Computed values

## B2 FeTi
r²SCAN results
mean Fermi velocity: 5.314 10⁵ m/s

## Pb6Se5Te in P3m1
SevenNet-0 (machine-learned potential) results
lowest optical phonon at the zone centre (negative if imaginary): 15.26 cm⁻¹